First-principles data

r²SCAN-D4/SMD//B3LYP-D4 with 12 explicit outer waters run on the aqueous equilibrium [Ce(HO2)2(H2O)5]⁺ ⇌ [Ce(HO2)2(OH)(H2O)3] + H2O + H⁺, ligand, in any protonation state: peroxide (remark: the same calculation in ωB97M-V/SMD missed its lab check; the method's mean absolute error on like measurements is 2.6 log units; Ce's f orbital was held fixed, which can move it by several kJ/mol) finished: acid ionization constant (pK_a) at 25 °C = 10.3
r²SCAN-D4/SMD//B3LYP-D4 with 12 explicit outer waters run on aqueous equilibrium [Zr(OH)(H2O)6]³⁺ + H2O ⇌ [Zr(OH)2(H2O)6]²⁺ + H⁺ (remark: the same calculation in ωB97M-V/SMD missed its lab check; the method's mean absolute error on like measurements is 2.6 log units; a structure keeps a stray imaginary mode) finished: acid ionization constant (pK_a) at 25 °C = 0.4
LC-ωPBE-D3(BJ)/SMD//B3LYP-D4 with no outer waters and a literature proton hydration energy run on acid ionization [TaF(OH)₄(H₂O)](aq) ⇌ H⁺(aq) + [TaF(OH)₅]⁻(aq) (remark: the same calculation in ωB97M-V/SMD missed its lab check; the method's mean absolute error on like measurements is 4.1 log units) finished: acid ionization constant (pK_a) at 25 °C = 6.2
r²SCAN-D4/SMD//B3LYP-D4 with 12 explicit outer waters run on deprotonation of [Mn(OH)(H₂O)₅]²⁺ in water to give [Mn(OH)₂(H₂O)₄]⁺ and H⁺ (remark: the same calculation in ωB97M-V/SMD missed its lab check; the method's mean absolute error on like measurements is 2.6 log units; a structure keeps a stray imaginary mode) finished: acid ionization constant (pK_a) at 25 °C = 1.4
ωB97M-V/C-PCM//B3LYP-D4 with no outer waters and a literature proton hydration energy run on acid ionization [Co(C₄H₄O₆)(H₂O)₃](aq) ⇌ H⁺(aq) + [Co(C₄H₃O₆)(H₂O)₃]⁻(aq), ligand, in any protonation state: L-tartrate (remark: the same calculation in ωB97M-V/SMD missed its lab check) finished: acid ionization constant (pK_a) at 25 °C = 12.3
PBE0-D3(BJ)/SMD//B3LYP-D4 with no outer waters and a literature proton hydration energy run on acid-base equilibrium [MoO₃(C₂H₃O₂)]⁻ + H₂O ⇌ H⁺ + [MoO₃(C₂H₃O₂)(OH)]²⁻ in water, ligand, in any protonation state: acetate (remark: the same calculation in ωB97M-V/SMD missed its lab check; the method's mean absolute error on like measurements is 4.1 log units) finished: acid ionization constant (pK_a) at 25 °C = 12.7
ωB97M-V/SMD//B3LYP-D4 with no outer waters and a literature proton hydration energy run on the aqueous equilibrium [Sr(OH)(H2O)7]⁺ ⇌ [Sr(OH)2(H2O)6] + H⁺ (remark: this method missed its lab check; the method's mean absolute error on like measurements is 4.1 log units) finished: acid ionization constant (pK_a) at 25 °C = 15.7, standard reaction free energy ΔG° at 25 °C = 89.6 kJ/mol
ωB97M-V/SMD//B3LYP-D4 with 12 explicit outer waters run on aqueous equilibrium HP2O7³⁻ ⇌ P2O7⁴⁻ + H⁺, ligand, in any protonation state: pyrophosphate (remark: the method's mean absolute error on like measurements is 1.1 log units) finished: acid ionization constant (pK_a) at 25 °C = 9.1, standard reaction free energy ΔG° at 25 °C = 51.9 kJ/mol
PBE0-D3(BJ)/SMD//B3LYP-D4 with 12 explicit outer waters run on deprotonation of [Mn(NH₃)(H₂O)₅]²⁺ in water to give [Mn(NH₃)(OH)(H₂O)₄]⁺ and H⁺ (remark: the same calculation in ωB97M-V/SMD missed its lab check; the method's mean absolute error on like measurements is 2.2 log units) finished: acid ionization constant (pK_a) at 25 °C = 7.5
ωB97M-V/SMD//B3LYP-D4 with 12 explicit outer waters plus a DLPNO-CCSD(T) correction found without them run on acid ionization [Ti(C₆H₄O₂)(OH)₂(H₂O)₂](aq) ⇌ H⁺(aq) + [Ti(C₆H₄O₂)(OH)₃(H₂O)]⁻(aq), ligand, in any protonation state: catecholate (remark: the same calculation in ωB97M-V/SMD missed its lab check; the method's mean absolute error on like measurements is 1.9 log units) finished: acid ionization constant (pK_a) at 25 °C = 2.2
ωB97M-V/SMD//B3LYP-D4 with no outer waters and a literature proton hydration energy run on the aqueous equilibrium [Ba(H2O)9]²⁺ ⇌ [Ba(OH)(H2O)7]⁺ + H2O + H⁺ (remark: this method missed its lab check; the method's mean absolute error on like measurements is 4.1 log units) finished: acid ionization constant (pK_a) at 25 °C = 14.5, standard reaction free energy ΔG° at 25 °C = 82.7 kJ/mol
PBE0-D3(BJ)/SMD//B3LYP-D4 with 12 explicit outer waters run on the aqueous equilibrium [MoO2F3(H2O)]⁻ ⇌ [MoO2F3(OH)]²⁻ + H⁺ (remark: the same calculation in ωB97M-V/SMD missed its lab check; the method's mean absolute error on like measurements is 2.2 log units) finished: acid ionization constant (pK_a) at 25 °C = 5.5
ωB97M-V/C-PCM//B3LYP-D4 with no outer waters and a literature proton hydration energy run on aqueous acid–base equilibrium [Ce(SO₄)₂(H₂O)₅] ⇌ [Ce(SO₄)₂(OH)(H₂O)₃]⁻ + H⁺ + H₂O, ligand, in any protonation state: sulfate (remark: the same calculation in ωB97M-V/SMD missed its lab check) finished: acid ionization constant (pK_a) at 25 °C = -5.7
ωB97M-V/SMD//B3LYP-D4 with no outer waters and a literature proton hydration energy run on acid dissociation [MoO₃(C₂H₄NO₂)(H₂O)]⁻ ⇌ [MoO₃(C₂H₄NO₂)(OH)]²⁻ + H⁺ in aqueous solution, ligand, in any protonation state: glycinate (remark: this method missed its lab check; the method's mean absolute error on like measurements is 4.1 log units) finished: acid ionization constant (pK_a) at 25 °C = 11.1, standard reaction free energy ΔG° at 25 °C = 63.2 kJ/mol
ωB97M-V/C-PCM//B3LYP-D4 with no outer waters and a literature proton hydration energy run on the aqueous equilibrium [Co(OH)3(H2O)3] ⇌ [Co(OH)4(H2O)2]⁻ + H⁺ (remark: the same calculation in ωB97M-V/SMD missed its lab check) finished: acid ionization constant (pK_a) at 25 °C = 13.0
ωB97M-V/C-PCM//B3LYP-D4 with no outer waters and a literature proton hydration energy run on formation of [Pb(OH)(H₂O)₄]⁺(aq) from [Pb(H₂O)₆]²⁺(aq) with release of H⁺ and H₂O into solution (remark: the same calculation in ωB97M-V/SMD missed its lab check) finished: acid ionization constant (pK_a) at 25 °C = 1.1
DLPNO-CCSD(T)/CBS//B3LYP-D4 plus ωB97M-V/SMD solvation with no outer waters and a literature proton hydration energy run on formation of [Sb(OH)₂(H₂O)₂]⁺(aq) from [Sb(OH)(H₂O)₄]²⁺(aq) with release of H⁺ and H₂O into solution (remark: the same calculation in ωB97M-V/SMD missed its lab check; the method's mean absolute error on like measurements is 4.4 log units) finished: acid ionization constant (pK_a) at 25 °C = -10.0
r²SCAN-D4/SMD//B3LYP-D4 with 12 explicit outer waters run on the aqueous equilibrium [NbO(OH)2(H2O)3]⁺ ⇌ [NbO(OH)3(H2O)2] + H⁺ (remark: the same calculation in ωB97M-V/SMD missed its lab check; the method's mean absolute error on like measurements is 2.6 log units) finished: acid ionization constant (pK_a) at 25 °C = 2.3
ωB97M-V/SMD//B3LYP-D4 with no outer waters and a literature proton hydration energy run on acid dissociation [SrCl(H₂O)₇]⁺(aq) ⇌ [SrCl(OH)(H₂O)₅](aq) + H₂O + H⁺(aq) (remark: this method missed its lab check; the method's mean absolute error on like measurements is 4.1 log units) finished: acid ionization constant (pK_a) at 25 °C = 15.8, standard reaction free energy ΔG° at 25 °C = 89.9 kJ/mol
PBE0-D3(BJ)/SMD//B3LYP-D4 with 12 explicit outer waters run on acid-base equilibrium [Ge(HO₂)(OH)₄]⁻ + H₂O ⇌ H⁺ + [Ge(HO₂)(OH)₅]²⁻ in water, ligand, in any protonation state: peroxide (remark: the same calculation in ωB97M-V/SMD missed its lab check; the method's mean absolute error on like measurements is 2.2 log units) finished: acid ionization constant (pK_a) at 25 °C = 10.1
PBE0-D3(BJ)/SMD//B3LYP-D4 with 12 explicit outer waters run on deprotonation of [TiO(H₃PO₄)(H₂O)₄]²⁺ in water to give [TiO(H₂PO₄)(H₂O)₄]⁺ and H⁺, ligand, in any protonation state: phosphate (remark: the same calculation in ωB97M-V/SMD missed its lab check; the method's mean absolute error on like measurements is 2.2 log units) finished: acid ionization constant (pK_a) at 25 °C = -1.6
DLPNO-CCSD(T)/CBS//B3LYP-D4 plus ωB97M-V/SMD solvation with no outer waters and a literature proton hydration energy run on the aqueous equilibrium [SbF(OH)5]⁻ ⇌ [SbOF(OH)4]²⁻ + H⁺ (remark: the same calculation in ωB97M-V/SMD missed its lab check; the method's mean absolute error on like measurements is 4.4 log units) finished: acid ionization constant (pK_a) at 25 °C = 21.7
r²SCAN-D4/SMD//B3LYP-D4 with no outer waters and a literature proton hydration energy run on deprotonation of [Ru(CH₃N₅)(OH)(H₂O)₄]²⁺ in water to give [Ru(CH₃N₅)(OH)₂(H₂O)₃]⁺ and H⁺, ligand, in any protonation state: 5-aminotetrazolate (remark: the same calculation in ωB97M-V/SMD missed its lab check; the method's mean absolute error on like measurements is 4.0 log units) finished: acid ionization constant (pK_a) at 25 °C = -1.8
r²SCAN-D4/SMD//B3LYP-D4 with no outer waters and a literature proton hydration energy run on acid dissociation [CrO₃(OH)]⁻ ⇌ [CrO₄]²⁻ + H⁺ in aqueous solution (remark: the same calculation in ωB97M-V/SMD missed its lab check; the method's mean absolute error on like measurements is 4.0 log units) finished: acid ionization constant (pK_a) at 25 °C = 9.9
LC-ωPBE-D3(BJ)/SMD//B3LYP-D4 with no outer waters and a literature proton hydration energy run on equilibrium HCO₃⁻(aq) ⇌ CO₃²⁻(aq) + H⁺(aq), ligand, in any protonation state: carbonate (remark: the same calculation in ωB97M-V/SMD missed its lab check; the method's mean absolute error on like measurements is 3.8 log units) finished: acid ionization constant (pK_a) at 25 °C = 20.0
LC-ωPBE-D3(BJ)/SMD//B3LYP-D4 with no outer waters and a literature proton hydration energy run on the aqueous equilibrium [Fe(C2H7O7P2)(OH)(H2O)4]⁺ ⇌ [Fe(C2H6O7P2)(OH)(H2O)3] + H2O + H⁺, ligand, in any protonation state: 1-hydroxyethane-1,1-diphosphonate (remark: the same calculation in ωB97M-V/SMD missed its lab check; the method's mean absolute error on like measurements is 4.1 log units) finished: acid ionization constant (pK_a) at 25 °C = -2.2
ωB97M-V/SMD//B3LYP-D4 with no outer waters and a literature proton hydration energy run on acid ionization [WO(C₆H₆O₇)(OH)₂](aq) ⇌ H⁺(aq) + [WO₂(C₆H₆O₇)(OH)]⁻(aq), ligand, in any protonation state: citrate (remark: this method missed its lab check; the method's mean absolute error on like measurements is 4.1 log units) finished: acid ionization constant (pK_a) at 25 °C = -1.3, standard reaction free energy ΔG° at 25 °C = -7.5 kJ/mol
LC-ωPBE-D3(BJ)/SMD//B3LYP-D4 with no outer waters and a literature proton hydration energy run on acid ionization [WO₂F(OH)(H₂O)₂](aq) ⇌ H⁺(aq) + [WO₂F(OH)₂(H₂O)]⁻(aq) (remark: the same calculation in ωB97M-V/SMD missed its lab check; the method's mean absolute error on like measurements is 4.1 log units) finished: acid ionization constant (pK_a) at 25 °C = 3.4
PBE0-D3(BJ)/SMD//B3LYP-D4 with 12 explicit outer waters run on deprotonation of [In(C₅H₇O₂)(H₂O)₄]²⁺ in water to give [In(C₅H₇O₂)(OH)(H₂O)₃]⁺ and H⁺, ligand, in any protonation state: acetylacetonate (remark: the same calculation in ωB97M-V/SMD missed its lab check; the method's mean absolute error on like measurements is 2.2 log units) finished: acid ionization constant (pK_a) at 25 °C = 4.6
ωB97M-V/SMD//B3LYP-D4 with no outer waters and a literature proton hydration energy run on aqueous-phase deprotonation [Ga(NH₃)(H₂O)₅]³⁺ → [Ga(NH₃)(OH)(H₂O)₄]²⁺ + H⁺ (remark: this method missed its lab check; the method's mean absolute error on like measurements is 4.1 log units) finished: acid ionization constant (pK_a) at 25 °C = -4.6, standard reaction free energy ΔG° at 25 °C = -26.1 kJ/mol
r²SCAN-D4/SMD//B3LYP-D4 with no outer waters and a literature proton hydration energy run on H⁺ release from aqueous [Ni(C₂H₄NO₂)(H₂O)₄]⁺ to form dissolved [Ni(C₂H₄NO₂)(OH)(H₂O)₃], ligand, in any protonation state: glycinate (remark: the same calculation in ωB97M-V/SMD missed its lab check; the method's mean absolute error on like measurements is 4.0 log units) finished: acid ionization constant (pK_a) at 25 °C = 13.6
PBE0-D3(BJ)/SMD//B3LYP-D4 with 12 explicit outer waters run on acid dissociation [ZnF(H₂O)₅]⁺(aq) ⇌ [ZnF(OH)(H₂O)₃](aq) + H₂O + H⁺(aq) (remark: the same calculation in ωB97M-V/SMD missed its lab check; the method's mean absolute error on like measurements is 2.2 log units) finished: acid ionization constant (pK_a) at 25 °C = 7.2